Relaxed structures from a DFT study of interstitial H near the interface of amorphous ZrO2 on amorphous Al2O3

They can include metastable forms and reference structures, such as a clean host or a free molecule. Learned potentials proposed many of the starting structures, and made any amorphous part.

A periodic cell (Al52HO158Zr40, charge -2, net moment 1 μB), relaxed in r2SCAN:
251
Lattice="11 0 0 0 11 0 0 0 23.5601" pbc="T T T"
O 0.713 4.505 0.084
Zr 0.047 6.549 0.139
Al 3.287 7.136 0.077
Zr 4.625 2.239 0.445
O 7.014 7.229 0.416
Zr 1.119 9.454 0.385
O 9.626 3.105 0.518
O 3.765 5.417 0.512
O 2.32 0.147 0.568
Zr 8.159 1.81 0.861
O 10.162 8.335 0.996
Zr 4.48 9.964 1.035
Zr 8.057 8.766 1.142
O 1.713 7.545 1.214
O 4.381 7.773 1.408
O 8.557 10.927 1.443
O 7.424 4.983 1.552
O 0.802 1.886 1.666
O 6.301 9.762 1.75
Zr 5.345 5.796 1.895
O 4.391 1.067 2.005
O 5.014 3.679 1.972
O 10.299 5.843 2.069
Zr 0.091 3.844 2.233
O 0.78 9.798 2.376
O 7.007 1.694 2.648
O 2.027 4.131 2.553
O 3.343 9.871 2.704
Zr 2.051 0.572 2.755
Zr 10.574 7.996 3.032
O 8.524 9.022 3.201
Zr 8.328 5.362 3.329
O 6.662 6.744 3.349
Zr 2.966 7.927 3.253
Zr 7.369 10.791 3.345
O 3.917 6.157 3.375
O 9.361 3.5 3.471
Zr 5.14 2.462 3.62
O 1.283 6.962 3.809
H 0.405 4.642 4.032
O 3.279 1.568 4.114
O 6.88 3.993 4.217
Zr 2.376 4.934 4.293
O 8.941 0.637 4.369
O 9.398 6.928 4.418
O 0.94 0.719 4.458
O 6.108 9.635 4.529
O 4.306 3.969 4.68
Zr 7.461 7.949 4.908
O 0.005 8.925 4.938
Zr 8.306 2.519 4.992
O 6.362 1.566 5.212
O 3.423 8.433 5.162
Zr 10.413 10.758 5.538
O 1.781 3.378 5.579
O 7.478 6.023 5.762
O 8.63 9.424 5.803
Zr 2.314 1.418 5.95
Zr 5.755 4.796 5.957
O 1.577 5.929 6.136
Zr 10.876 7.138 6.082
Zr 4.757 9.467 6.181
O 4.122 0.435 6.336
O 10.069 2.014 6.27
O 10.151 5.173 6.309
O 4.246 6.037 6.558
O 7.716 3.465 6.713
O 6.471 8.35 6.702
O 1.297 10.861 6.783
Zr 0.731 4.136 7.141
O 4.824 3.3 7.187
Zr 5.758 1.464 7.376
O 1.071 8.111 7.463
O 7.795 0.818 7.562
Zr 8.463 5.244 7.556
Zr 2.861 6.914 7.648
Zr 7.806 9.711 7.613
O 9.943 10.5 7.627
O 9.407 7.275 7.735
O 1.614 2.358 7.898
O 6.426 5.304 8.005
O 3.725 8.787 7.995
O 5.815 10.414 7.963
Zr 9.56 1.645 8.206
O 10.028 3.753 8.449
O 1.546 5.449 8.53
Zr 0.768 9.884 8.465
O 4.002 1.053 8.957
Zr 5.083 4.258 9.011
O 6.185 2.455 9.192
O 0.046 0.806 9.517
O 4.071 6.088 9.453
O 8.395 9.29 9.513
O 8.574 5.574 9.613
Zr 4.316 10.082 9.551
Zr 2.234 1.806 9.784
O 3.209 3.664 9.812
Zr 9.483 7.439 9.914
O 2.197 10.445 9.856
O 8.923 2.167 10.112
O 0.053 8.744 10.067
O 5.783 8.516 10.174
O 2.27 7.432 10.338
Zr 2.107 5.35 10.478
Zr 9.6 4.044 10.604
O 0.815 3.716 10.659
O 5.836 10.972 10.735
Zr 5.585 1.924 11.061
O 5.598 4.08 11.061
O 10.674 6.076 11.095
Zr 4.468 7.29 11.096
Zr 7.286 9.62 11.203
Zr 10.194 0.85 11.437
O 3.683 1.628 11.486
O 3.683 9.142 11.488
O 8.459 7.853 11.614
Zr 1.565 8.969 11.585
O 1.271 1.438 11.786
O 8.239 0.331 11.941
O 8.254 4.474 12.16
O 3.245 5.916 12.219
O 6.172 6.582 12.22
O 10.156 2.718 12.271
Al 6.532 4.85 12.27
O 10.932 10.108 12.313
Al 0.864 3.175 12.379
Al 2.722 1.227 12.929
O 6.461 2.106 12.905
Al 10.779 6.289 12.873
Al 7.56 7.358 13.129
O 1.135 7.464 13.055
O 0.656 4.78 13.23
O 6.967 9.106 13.186
O 2.101 10.468 13.408
Al 8.11 1.351 13.497
O 2.204 2.904 13.558
O 9.115 6.33 13.701
Al 2.747 6.593 13.814
O 4.224 0.652 13.854
O 9.8 0.74 13.885
O 6.622 4.64 14.036
Al 8.409 4.56 14.12
Al 0.302 10.674 14.062
O 3.556 8.189 14.153
Al 5.617 1.546 14.384
Al 3.569 10.011 14.428
O 8.635 2.83 14.46
O 7.024 0.484 14.71
O 4.381 5.88 14.682
Al 1.517 4.065 14.849
Al 6.857 9.719 14.844
O 6.779 7.309 14.916
O 0.845 1.185 15.087
Al 10.204 2.11 15.1
Al 4.919 7.545 15.193
Al 5.414 4.636 15.3
O 1.946 5.807 15.254
O 5.189 9.5 15.44
O 10.809 9.633 15.406
O 5.223 2.846 15.532
O 10.824 3.811 15.5
O 8.223 9.178 15.828
O 8.421 5.201 15.966
O 3.024 10.739 15.958
Al 8.2 7.302 16.086
Al 2.181 1.298 16.229
O 2.381 3.161 16.175
O 9.975 7.071 16.388
O 9.621 1.212 16.514
Al 9.319 10.411 16.547
Al 10.222 5.163 16.608
Al 0.049 8.446 16.691
O 4.346 7.396 16.862
Al 2.22 6.215 16.994
O 5.857 4.884 17.057
Al 4.355 10.275 17.157
O 5.246 0.747 17.339
Al 5.482 2.411 17.296
O 1.622 7.895 17.325
O 7.229 2.822 17.535
Al 7.642 4.624 17.502
O 0.687 5.477 17.542
O 7.37 7.167 17.682
Al 8.492 1.633 17.768
O 10.338 9.685 17.825
O 8.012 10.951 17.821
O 2.449 1.507 17.936
Al 2.521 3.349 17.967
Al 5.632 7.635 18.012
O 9.553 4.316 18.087
O 3.176 5.163 18.059
O 5.574 9.364 18.216
O 2.992 10.043 18.385
O 4.38 3.144 18.551
Al 4.887 4.967 18.622
Al 2.146 8.63 18.86
Al 6.944 10.183 18.953
O 1.139 3.517 19.132
Al 0.125 5.028 19.228
O 7.609 5.091 19.239
O 9.128 2.02 19.333
O 5.314 6.571 19.347
Al 2.676 0.474 19.446
Al 10.68 10.347 19.446
Al 8.022 6.92 19.457
O 9.762 6.784 19.618
O 7.707 8.797 19.743
O 0.848 0.598 19.753
Al 8.797 3.805 19.774
O 0.682 8.948 19.809
O 1.144 6.206 20.144
O 3.055 7.896 20.144
O 6.704 0.405 20.277
Al 0.979 2.279 20.394
O 5.318 4.409 20.408
O 2.735 1.981 20.453
Al 3.959 3.195 20.586
Al 0.019 7.511 20.575
O 9.439 10.748 20.605
Al 8.267 1.249 20.746
O 10.233 4.223 20.731
O 3.745 10.614 20.742
O 7.816 3.01 21.042
Al 2.704 6.286 21.002
Al 5.709 6.041 21.16
O 7.272 6.9 21.167
O 2.974 4.502 21.347
Al 5.269 0.26 21.445
Al 3.968 8.851 21.37
Al 7.25 8.631 21.462
O 5.056 2.197 21.574
O 5.666 9.341 21.658
Al 6.369 3.409 21.856
O 4.33 6.936 21.908
O 0.418 2.385 22.087
O 0.04 8.034 22.254
Al 9.485 10.586 22.377
O 8.456 0.999 22.513
Al 10.333 3.847 22.564
O 6.359 5.021 22.558
O 1.958 6.349 22.636
O 8.379 9.247 22.648
O 9.387 5.504 22.927
O 3.124 8.921 23.013
Al 2.483 4.531 23.136
O 0.042 10.937 23.073
O 5.086 0.333 23.214
O 2.745 2.75 23.421
Al 1.237 1.522 23.502
O 6.58 2.66 23.507
Al 7.712 5.688 23.485

A periodic cell (Al52HO158Zr40, charge +1), relaxed in r2SCAN:
251
Lattice="11 0 0 0 11 0 0 0 23.5601" pbc="T T T"
Al 3.267 7.134 0.044
O 0.697 4.51 0.135
Zr 0.018 6.561 0.137
Zr 4.616 2.302 0.426
Zr 1.106 9.458 0.367
O 9.6 3.089 0.508
O 3.713 5.411 0.527
O 2.302 0.147 0.58
O 7.062 7.226 0.555
Zr 8.111 1.79 0.815
Zr 4.475 9.995 0.985
O 10.109 8.29 1.064
Zr 8.039 8.896 1.072
O 1.678 7.529 1.231
O 4.365 7.797 1.366
O 8.573 10.934 1.449
O 7.45 4.966 1.599
O 0.851 1.943 1.675
O 6.298 9.806 1.737
Zr 5.366 5.821 1.828
O 4.314 1.136 1.997
O 5.006 3.713 2.006
Zr 10.965 3.813 2.131
O 10.239 5.863 2.114
O 0.862 9.719 2.43
O 6.943 1.631 2.598
O 3.409 9.921 2.698
Zr 2.098 0.596 2.772
Zr 10.648 7.986 3.071
O 8.488 8.918 3.127
O 1.531 4.255 3.205
Zr 2.939 7.999 3.161
O 3.907 6.197 3.316
Zr 8.248 5.304 3.425
O 6.619 6.668 3.383
Zr 7.378 10.779 3.401
Zr 5.15 2.421 3.596
O 9.465 3.555 3.564
O 1.292 6.994 3.881
O 3.277 1.607 4.151
O 9.011 0.658 4.28
O 6.906 3.903 4.251
O 9.383 6.913 4.402
O 0.976 0.716 4.487
O 6.087 9.566 4.483
Zr 2.676 5.187 4.589
H 1.177 3.275 4.657
O 4.327 3.967 4.687
Zr 7.455 7.932 4.882
Zr 8.322 2.466 5.05
O 10.941 8.913 4.967
O 3.415 8.409 5.08
O 6.427 1.459 5.16
O 1.621 3.345 5.525
Zr 10.408 10.777 5.546
O 7.495 5.952 5.718
O 8.547 9.517 5.729
Zr 2.359 1.322 6.027
Zr 5.762 4.771 5.994
Zr 10.837 7.137 6.122
Zr 4.753 9.388 6.144
O 1.548 5.893 6.211
O 4.153 0.358 6.267
O 10.047 1.953 6.296
O 10.145 5.146 6.305
O 4.093 5.942 6.424
O 6.474 8.271 6.669
O 7.719 3.416 6.753
O 1.315 10.805 6.793
O 4.831 3.242 7.173
Zr 0.664 4.121 7.283
Zr 5.742 1.392 7.404
O 1.064 8.077 7.492
O 7.768 0.769 7.585
Zr 8.441 5.224 7.555
Zr 7.794 9.651 7.603
O 9.928 10.466 7.615
O 9.357 7.294 7.679
O 1.674 2.377 7.832
Zr 2.819 6.898 7.756
O 5.809 10.339 7.929
O 6.372 5.284 7.973
O 3.733 8.727 7.968
Zr 9.507 1.597 8.247
O 10.001 3.728 8.452
Zr 0.734 9.864 8.507
O 1.473 5.439 8.59
O 3.943 0.981 8.832
Zr 5.067 4.178 9.043
O 6.152 2.383 9.213
O 4.078 6.035 9.425
O 0.047 0.802 9.499
O 8.404 9.282 9.511
Zr 4.311 10.041 9.539
O 8.569 5.569 9.588
Zr 2.255 1.77 9.781
O 3.188 3.646 9.798
Zr 9.465 7.426 9.938
O 2.192 10.417 9.854
O 8.913 2.159 10.128
O 5.802 8.491 10.145
O 0.049 8.717 10.08
O 2.285 7.407 10.252
Zr 2.097 5.339 10.54
O 0.802 3.702 10.643
Zr 9.591 4.042 10.647
O 5.836 10.949 10.672
Zr 5.665 1.88 11.137
O 5.606 4.037 11.072
O 10.655 6.061 11.102
Zr 4.509 7.257 11.07
Zr 7.288 9.615 11.206
O 3.727 1.584 11.423
Zr 10.197 0.843 11.469
O 3.695 9.098 11.455
O 8.46 7.845 11.617
Zr 1.579 8.948 11.596
O 1.306 1.433 11.757
O 8.218 0.344 11.944
O 8.251 4.453 12.16
O 3.263 5.93 12.204
O 6.186 6.559 12.209
O 10.18 2.715 12.278
Al 6.528 4.824 12.296
O 10.964 10.112 12.304
Al 0.893 3.159 12.371
Al 2.765 1.219 12.904
Al 10.786 6.278 12.883
O 6.492 2.128 12.962
O 1.149 7.454 13.02
Al 7.561 7.345 13.141
O 0.714 4.783 13.189
O 6.968 9.101 13.176
O 2.131 10.471 13.4
Al 8.128 1.345 13.536
O 2.244 2.895 13.537
O 9.124 6.311 13.694
O 4.277 0.641 13.804
Al 2.779 6.594 13.818
O 9.83 0.744 13.862
O 6.629 4.633 14.059
O 3.568 8.196 14.146
Al 0.336 10.683 14.072
Al 8.415 4.559 14.163
Al 5.635 1.537 14.426
Al 3.601 10.019 14.43
O 8.657 2.827 14.472
O 7.042 0.47 14.732
O 4.398 5.875 14.664
Al 1.544 4.082 14.838
Al 6.866 9.7 14.849
O 6.79 7.32 14.915
O 0.864 1.202 15.082
Al 10.233 2.125 15.101
O 1.962 5.827 15.245
Al 4.924 7.545 15.194
Al 5.41 4.625 15.318
O 5.196 9.497 15.446
O 10.825 9.64 15.398
O 10.841 3.84 15.476
O 5.223 2.827 15.572
O 8.235 9.181 15.836
O 3.077 10.807 15.945
O 8.433 5.21 15.976
Al 8.207 7.316 16.102
Al 2.196 1.338 16.228
O 2.399 3.192 16.169
O 9.983 7.08 16.388
O 9.643 1.224 16.511
Al 10.248 5.189 16.607
Al 9.325 10.422 16.551
Al 0.059 8.455 16.685
O 4.318 7.361 16.855
Al 2.271 6.251 16.989
O 5.854 4.894 17.07
Al 4.348 10.313 17.177
Al 5.503 2.42 17.343
O 1.629 7.917 17.331
O 5.297 0.745 17.45
O 7.248 2.854 17.541
Al 7.643 4.661 17.512
O 0.726 5.493 17.53
O 7.35 7.166 17.681
Al 8.509 1.659 17.757
O 10.349 9.692 17.819
O 8.025 10.978 17.819
O 2.476 1.548 17.937
Al 2.523 3.389 17.963
Al 5.607 7.634 18.006
O 9.581 4.375 18.112
O 3.191 5.178 18.081
O 5.534 9.356 18.202
O 2.97 10.077 18.383
O 4.398 3.166 18.601
Al 4.902 4.986 18.641
Al 2.131 8.66 18.863
Al 6.885 10.241 18.901
O 1.152 3.538 19.138
Al 0.143 5.04 19.206
O 9.113 2.062 19.336
O 7.603 5.116 19.255
Al 2.669 0.506 19.442
O 5.31 6.592 19.369
Al 10.682 10.376 19.422
Al 7.988 6.959 19.465
O 0.84 0.633 19.74
O 9.716 6.868 19.661
O 7.631 8.842 19.715
Al 8.802 3.843 19.781
O 0.684 8.991 19.84
O 1.113 6.246 20.141
O 3.051 7.918 20.142
O 6.681 0.427 20.281
Al 0.977 2.302 20.391
O 2.73 1.993 20.482
O 5.338 4.439 20.459
Al 3.961 3.21 20.565
Al 10.998 7.556 20.587
O 9.435 10.783 20.579
Al 8.244 1.28 20.725
O 10.246 4.25 20.737
O 3.744 10.635 20.748
Al 2.68 6.309 20.972
O 7.836 3.053 21.083
Al 5.693 6.087 21.186
O 7.249 6.951 21.203
O 2.965 4.527 21.321
Al 5.255 0.306 21.447
Al 7.217 8.694 21.421
Al 3.945 8.885 21.367
O 5.051 2.235 21.591
Al 6.359 3.475 21.842
O 5.637 9.373 21.75
O 4.298 6.962 21.934
O 0.411 2.401 22.097
O 0.038 8.078 22.297
Al 9.499 10.614 22.325
O 8.423 0.991 22.501
Al 10.312 3.847 22.536
O 6.331 5.077 22.626
O 1.919 6.346 22.623
O 8.381 9.274 22.614
O 9.385 5.5 22.944
O 3.064 8.936 23.012
Al 2.459 4.551 23.085
O 0.022 10.956 23.104
O 5.088 0.399 23.23
O 2.726 2.782 23.428
Al 1.246 1.535 23.495
O 6.57 2.719 23.508
Al 7.723 5.698 23.521

A periodic cell (Al52HO158Zr40, charge +1), relaxed in r2SCAN:
251
Lattice="11 0 0 0 11 0 0 0 23.5601" pbc="T T T"
O 0.74 4.494 0.108
Zr 0.04 6.522 0.192
Zr 1.139 9.457 0.295
O 2.347 0.118 0.482
Zr 4.626 2.243 0.456
O 9.616 3.065 0.506
O 3.886 5.312 0.483
O 7.005 7.179 0.509
Zr 8.089 1.798 0.789
O 9.903 8.162 1.01
Zr 7.945 8.852 1.028
Zr 4.412 9.96 1.017
O 4.331 7.679 1.449
O 8.507 10.926 1.393
O 1.372 7.637 1.46
O 0.92 1.931 1.586
O 7.45 4.911 1.562
O 6.217 9.742 1.765
Zr 5.398 5.675 1.945
O 4.197 1.029 2.03
O 4.967 3.585 2.092
Zr 0.014 3.745 2.138
O 10.215 5.716 2.073
O 0.607 9.984 2.245
O 6.837 1.578 2.515
O 3.188 9.769 2.643
Zr 2.061 0.576 2.736
Zr 10.665 8.211 2.924
O 1.618 4.225 3.139
O 8.497 8.974 3.095
Zr 8.377 5.337 3.328
Zr 2.994 7.825 3.253
Zr 7.389 10.78 3.346
O 3.949 6.024 3.405
O 6.725 6.669 3.357
O 9.547 3.546 3.585
Zr 5.076 2.221 3.653
O 1.2 7.074 3.954
O 0.619 0.999 4.222
O 7.046 3.984 4.231
O 8.925 0.664 4.336
O 3.182 1.454 4.272
O 9.466 6.989 4.321
O 6.158 9.584 4.493
H 0.759 1.877 4.614
Zr 2.737 4.818 4.648
O 4.469 3.792 4.756
O 0.053 9.125 4.805
Zr 7.53 7.94 4.882
O 6.479 1.526 5.138
Zr 8.363 2.532 5.059
O 3.518 8.333 5.106
Zr 10.369 10.832 5.559
O 1.853 3.272 5.758
O 7.529 6.028 5.791
Zr 0.124 7.172 5.766
O 8.668 9.443 5.792
Zr 5.905 4.7 6.008
O 1.671 5.842 6.11
O 4.433 0.369 6.21
Zr 4.848 9.392 6.169
O 10.081 2.062 6.28
Zr 2.717 1.484 6.523
O 10.186 5.45 6.457
O 4.192 5.83 6.491
O 7.655 3.458 6.747
O 6.506 8.299 6.672
O 1.436 10.982 6.697
O 4.808 3.131 7.189
Zr 0.662 4.162 7.206
O 1.081 8.071 7.347
Zr 5.96 1.377 7.364
O 7.937 0.753 7.551
O 10.075 10.463 7.605
Zr 8.44 5.369 7.658
Zr 2.908 6.844 7.691
Zr 7.911 9.524 7.694
O 6.391 5.218 8.032
O 8.929 7.534 7.969
O 3.727 8.749 7.96
O 5.898 10.364 8.006
O 1.411 2.411 8.052
Zr 9.649 1.628 8.273
O 9.947 3.799 8.434
Zr 0.851 9.833 8.427
O 1.536 5.446 8.531
O 3.654 0.982 8.562
Zr 5.024 4.117 9.033
O 6.085 2.296 9.248
O 4.087 6.025 9.404
Zr 4.306 10.066 9.524
O 0.059 0.742 9.575
O 8.578 5.612 9.681
O 8.498 9.554 9.675
O 3.162 3.644 9.817
Zr 2.145 1.783 9.859
O 2.206 10.407 9.886
Zr 9.445 7.524 9.999
O 0.107 8.734 9.993
O 8.944 2.165 10.107
O 5.813 8.512 10.117
O 2.3 7.418 10.25
Zr 2.081 5.358 10.512
Zr 9.592 4.065 10.649
O 0.79 3.71 10.671
O 5.751 10.973 10.686
Zr 4.508 7.258 11.041
O 5.613 4.027 11.069
O 10.678 6.096 11.109
Zr 5.676 1.895 11.211
Zr 7.234 9.675 11.236
O 3.716 1.562 11.391
O 3.712 9.096 11.44
Zr 10.133 0.829 11.489
O 8.407 7.906 11.648
Zr 1.584 8.96 11.567
O 1.267 1.432 11.814
O 8.119 0.443 11.979
O 8.243 4.455 12.179
O 3.255 5.935 12.185
O 6.168 6.569 12.208
O 10.153 2.715 12.288
Al 6.519 4.835 12.299
O 10.934 10.091 12.298
Al 0.862 3.171 12.4
Al 2.755 1.228 12.905
Al 10.784 6.298 12.893
O 6.458 2.183 13.042
O 1.156 7.465 13.024
O 0.678 4.789 13.222
Al 7.525 7.375 13.152
O 6.925 9.134 13.207
O 2.125 10.466 13.387
O 2.252 2.922 13.53
Al 8.101 1.381 13.582
O 9.106 6.341 13.696
O 4.263 0.65 13.807
Al 2.765 6.602 13.803
O 9.803 0.738 13.867
O 6.62 4.654 14.069
O 3.566 8.2 14.143
Al 0.324 10.678 14.055
Al 8.407 4.578 14.161
Al 3.586 10.019 14.428
Al 5.606 1.54 14.47
O 8.661 2.849 14.501
O 4.382 5.871 14.658
O 7.022 0.489 14.776
Al 1.542 4.093 14.844
O 6.771 7.325 14.92
Al 6.851 9.717 14.878
O 0.867 1.209 15.049
Al 10.238 2.133 15.1
Al 4.91 7.54 15.187
Al 5.397 4.627 15.323
O 1.953 5.838 15.251
O 10.83 9.65 15.403
O 10.85 3.839 15.504
O 5.178 9.507 15.466
O 5.203 2.83 15.607
O 8.236 9.179 15.833
O 3.065 10.806 15.948
O 8.432 5.226 15.975
Al 8.217 7.306 16.077
Al 2.18 1.337 16.22
O 2.392 3.189 16.166
O 9.992 7.084 16.379
O 9.666 1.225 16.509
Al 9.331 10.425 16.543
Al 10.25 5.193 16.617
Al 0.062 8.458 16.686
O 4.311 7.353 16.849
Al 2.263 6.258 16.991
O 5.849 4.904 17.071
Al 4.342 10.297 17.173
O 1.632 7.928 17.343
Al 5.501 2.404 17.364
O 5.298 0.726 17.475
Al 7.637 4.68 17.517
O 7.244 2.86 17.561
O 0.711 5.526 17.562
Al 8.524 1.673 17.743
O 7.368 7.149 17.666
O 10.342 9.687 17.821
O 8.021 10.996 17.79
O 2.446 1.538 17.932
Al 2.507 3.383 17.959
Al 5.62 7.612 17.982
O 9.563 4.376 18.108
O 3.172 5.174 18.075
O 5.532 9.333 18.195
O 2.978 10.07 18.4
O 4.37 3.151 18.583
Al 4.874 4.972 18.623
Al 2.129 8.658 18.88
Al 6.874 10.255 18.861
O 1.135 3.551 19.129
Al 0.125 5.064 19.235
O 9.149 2.045 19.321
O 7.608 5.13 19.27
O 5.305 6.574 19.341
Al 2.653 0.506 19.441
Al 8.036 6.975 19.432
Al 10.668 10.365 19.425
O 0.828 0.621 19.735
O 9.764 6.847 19.652
O 7.676 8.866 19.654
Al 8.793 3.826 19.768
O 0.677 8.982 19.854
O 1.108 6.215 20.248
O 3.035 7.909 20.175
O 6.676 0.416 20.265
Al 0.945 2.301 20.363
O 5.314 4.41 20.421
O 2.704 1.996 20.47
Al 3.939 3.201 20.57
Al 0.011 7.553 20.627
O 9.426 10.771 20.584
Al 8.245 1.262 20.694
O 10.228 4.226 20.738
O 3.721 10.64 20.774
O 7.796 3.009 21.017
Al 2.693 6.303 21.02
Al 5.781 6.053 21.098
O 7.288 6.989 21.143
O 2.962 4.529 21.343
Al 3.968 8.896 21.344
Al 7.238 8.722 21.352
Al 5.257 0.297 21.454
O 5.03 2.206 21.588
O 5.653 9.377 21.689
Al 6.344 3.443 21.806
O 4.396 6.928 21.88
O 0.421 2.394 22.078
O 0.113 8.066 22.337
Al 9.48 10.624 22.337
O 8.418 1.012 22.482
Al 10.333 3.84 22.539
O 6.432 5.055 22.505
O 8.352 9.287 22.594
O 2.047 6.382 22.762
O 9.41 5.492 22.939
O 3.168 8.859 23.046
O 0.041 10.938 23.045
Al 2.511 4.527 23.11
O 5.111 0.354 23.259
Al 1.288 1.513 23.425
O 2.776 2.757 23.404
O 6.538 2.729 23.491
Al 7.735 5.676 23.495
Al 3.569 7.046 23.507
